DFT results

Q: What does r2SCAN ΔSCF on r2SCAN+rVV10 geometries give for a surface Zr atom (bonded to 6 O, and to O of the adsorbate; 1.4 Å below the adsorbate-free surface's top heavy atom; one of 3 alike) beside intact adsorbed dicobalt hexacarbonyl tert-butylacetylene on clean m-ZrO2(-111) (coverage 0.75 per nm²) (remark: its lab check passed, but had no case like this; its calibration, in a metal, may not carry over; at best metastable, as a reacted form is lower; less sure, as electrons probably drifted into a level that the hole pulls down; less sure for a transition metal in a compound)?
A: The core-level Zr 3d5/2 binding energy (from the vacuum level of the adsorbate-free surface, calibrated to one measured line) is 186.78 eV.